Q: What does r2SCAN give for an O atom (bonded to 1 In and 2 Zn; 3.83 Å from the defect) at interstitial H (charge +1; as a hydroxyl; nearest metals Ga at 2.5 Å, In at 2.7 Å, In at 2.7 Å, In at 2.8 Å and Zn at 3.1 Å) in a-InGaZnO4 at a low density of 5.53 g/cm³ (remark: not checked against measurements; a learned potential made the glass; without the cell's charged background, about 0.2 eV higher per unit of positive charge; with the core hole its sign may differ)?
A: The O 1s BE shift (initial state only) vs. mean O BE of the defect-free film is 0.11 eV and the initial-state O 1s core-level binding energy shift relative to the same atom in the defect-free structure is 0.06 eV.

Task: estimate the r2SCAN result for an O atom (bonded to 1 In and 3 Zn; 3.72 Å from the defect) at interstitial H (charge +1; as a hydroxyl; nearest metals Zn at 2.5 Å, Zn at 2.5 Å, Zn at 2.6 Å, Zn at 2.6 Å and Zn at 2.6 Å) in amorphous In-Zn oxide (In:Zn = 1:3) (remark: not checked against measurements; a learned potential made the glass; includes a lasting rearrangement of the glass; without the cell's charged background, about 0.2 eV higher per unit of positive charge; with the core hole its sign may differ).
Answer: O 1s BE shift (initial state only) vs. mean O BE of the defect-free film 0.19 eV and initial-state O 1s core-level binding energy shift relative to the same atom in the defect-free structure 0.09 eV

Q: What does r2SCAN give for an O atom (bonded to 2 In, 1 Ga and 1 Zn; to 1 In, 1 Ga and 1 Zn without the defect; 3.11 Å from the defect) at interstitial H (charge -1; as a hydroxyl; nearest metals In at 2.7 Å, In at 2.8 Å, In at 2.9 Å, Ga at 2.9 Å and Ga at 2.9 Å) in amorphous In-Ga-Zn oxide (In:Ga:Zn = 2:1:1) (remark: not checked against measurements; a learned potential made the glass; metals trap two of the electrons, and in HSE06 such forms are almost never as stable as charge +1; includes a lasting rearrangement of the glass; without the cell's charged background, about 0.2 eV higher per unit of positive charge; with the core hole its sign may differ)?
A: The O 1s BE shift (initial state only) vs. mean O BE of the defect-free film is 0.20 eV and the initial-state O 1s core-level binding energy shift relative to the same atom in the defect-free structure is -0.15 eV.

Q: What does r2SCAN give for an O atom (neighbours Ga at 1.81 Å (which has 4 O), In at 2.01 Å (4 O), Zn at 2.02 Å (4 O); 1.88 Å from the defect) at an O vacancy (charge +2; the missing O was bonded to 2 In, 1 Ga and 1 Zn; nearest metals Ga at 2.1 Å, Zn at 2.4 Å, In at 2.4 Å, In at 2.6 Å and Ga at 3.2 Å) in amorphous In-Ga-Zn-O (In:Ga:Zn = 2:1:2) (remark: not checked against measurements; a learned potential made the glass; without the cell's charged background, about 0.2 eV higher per unit of positive charge; with the core hole its sign may differ)?
A: The O 1s BE shift (initial state only) vs. mean O BE of the defect-free film is 0.71 eV and the initial-state O 1s core-level binding energy shift relative to the same atom in the defect-free structure is 0.68 eV.

Q: What does r2SCAN give for an O atom (bonded to 1 In, 1 Ga and 1 Zn; 3.70 Å from the defect) at an O vacancy (charge +2; the missing O was bonded to 2 In and 2 Zn; nearest metals Zn at 2.3 Å, In at 2.5 Å, Zn at 2.6 Å, In at 3.1 Å and In at 3.3 Å) in amorphous In-Ga-Zn-O (In:Ga:Zn = 4:2:3) (remark: not checked against measurements; a learned potential made the glass; without the cell's charged background, about 0.2 eV higher per unit of positive charge; with the core hole its sign may differ)?
A: The O 1s BE shift (initial state only) vs. mean O BE of the defect-free film is -0.24 eV and the initial-state O 1s core-level binding energy shift relative to the same atom in the defect-free structure is 0.15 eV.

Task: estimate the r2SCAN result for an O atom (bonded to 3 Ga; to 2 Ga without the defect; 2.49 Å from the defect) at interstitial H (charge -1; as H on metal; nearest metals Ga at 1.6 Å, Ga at 2.3 Å, Ga at 2.6 Å, Ga at 2.7 Å and Ga at 3.1 Å) in amorphous form of Ga2O3 (remark: not checked against measurements; a learned potential made the glass; usually not the lowest form at this charge; includes a lasting rearrangement of the glass; without the cell's charged background, about 0.2 eV higher per unit of positive charge; with the core hole its sign may differ).
Answer: O 1s BE shift (initial state only) vs. mean O BE of the defect-free film -0.50 eV and initial-state O 1s core-level binding energy shift relative to the same atom in the defect-free structure 0.03 eV

Q: What does r2SCAN give for an O atom (bonded to 1 Ga and 2 Zn; 2.99 Å from the defect) at an O vacancy holding one H (charge +1; as H on metal; the missing O was bonded to 1 Ga and 2 Zn; nearest metals Ga at 1.8 Å, Zn at 2.0 Å, Zn at 2.5 Å, Zn at 3.5 Å and Zn at 3.7 Å) in amorphous In-Ga-Zn-O (In:Ga:Zn = 1:1:2) (remark: not checked against measurements; a learned potential made the glass; without the cell's charged background, about 0.2 eV higher per unit of positive charge; with the core hole its sign may differ)?
A: The O 1s BE shift (initial state only) vs. mean O BE of the defect-free film is 0.15 eV and the initial-state O 1s core-level binding energy shift relative to the same atom in the defect-free structure is 0.10 eV.

Q: What does r2SCAN give for an O atom (bonded to 2 Ga and 1 Zn; 3.67 Å from the defect) at interstitial H (charge -1; as a hydroxyl; nearest metals Ga at 2.3 Å, Zn at 2.5 Å, Ga at 2.8 Å, Zn at 2.8 Å and Ga at 2.9 Å) in amorphous In-Ga-Zn-O (In:Ga:Zn = 1:3:2) (remark: not checked against measurements; a learned potential made the glass; metals trap two of the electrons, and in HSE06 such forms are almost never as stable as charge +1; without the cell's charged background, about 0.2 eV higher per unit of positive charge; with the core hole its sign may differ)?
A: The O 1s BE shift (initial state only) vs. mean O BE of the defect-free film is -0.20 eV and the initial-state O 1s core-level binding energy shift relative to the same atom in the defect-free structure is 0.07 eV.

Q: What does r2SCAN give for an O atom (bonded to 3 In and 1 Zn; 3.85 Å from the defect) at interstitial H (charge +1; as a hydroxyl; nearest metals Ga at 2.4 Å, In at 2.6 Å, In at 2.6 Å, In at 2.9 Å and Ga at 3.2 Å) in amorphous In-Ga-Zn oxide (In:Ga:Zn = 4:1:1) (remark: not checked against measurements; a learned potential made the glass; without the cell's charged background, about 0.2 eV higher per unit of positive charge; with the core hole its sign may differ)?
A: The O 1s BE shift (initial state only) vs. mean O BE of the defect-free film is 0.12 eV and the initial-state O 1s core-level binding energy shift relative to the same atom in the defect-free structure is 0.02 eV.

Q: What does r2SCAN give for an O atom (bonded to 2 Ga and 1 Zn; 2.84 Å from the defect) at an O vacancy holding two H (charge 0; as two H on metals; the missing O was bonded to 3 Ga; nearest metals Ga at 1.6 Å, Ga at 2.0 Å, Ga at 2.1 Å, Ga at 3.5 Å and Ga at 3.5 Å) in amorphous GaZnO_x (Ga/Zn = 5/1) (remark: not checked against measurements; a learned potential made the glass; with the core hole its sign may differ)?
A: The O 1s BE shift (initial state only) vs. mean O BE of the defect-free film is -0.72 eV and the initial-state O 1s core-level binding energy shift relative to the same atom in the defect-free structure is -0.03 eV.

Q: What does r2SCAN give for an O atom (bonded to 1 In, 1 Ga and 1 Zn; 2.84 Å from the defect) at an O vacancy (charge +2; the missing O was bonded to 1 In and 3 Zn; nearest metals Zn at 2.2 Å, In at 2.3 Å, Zn at 2.5 Å, Zn at 2.5 Å and Zn at 3.4 Å) in amorphous In-Ga-Zn oxide (In:Ga:Zn = 3:1:2) (remark: not checked against measurements; a learned potential made the glass; without the cell's charged background, about 0.2 eV higher per unit of positive charge; with the core hole its sign may differ)?
A: The O 1s BE shift (initial state only) vs. mean O BE of the defect-free film is 0.45 eV and the initial-state O 1s core-level binding energy shift relative to the same atom in the defect-free structure is 0.52 eV.

Task: estimate the r2SCAN result for an O atom (bonded to 2 In, 1 Ga and 1 Zn; 2.85 Å from the defect) at interstitial H (charge +1; as a hydroxyl; nearest metals Ga at 2.3 Å, Zn at 2.5 Å, In at 2.6 Å, In at 2.9 Å and Ga at 2.9 Å) in amorphous In-Ga-Zn-O (In:Ga:Zn = 1:3:6) (remark: not checked against measurements; a learned potential made the glass; without the cell's charged background, about 0.2 eV higher per unit of positive charge; with the core hole its sign may differ).
Answer: O 1s BE shift (initial state only) vs. mean O BE of the defect-free film -0.11 eV and initial-state O 1s core-level binding energy shift relative to the same atom in the defect-free structure -0.01 eV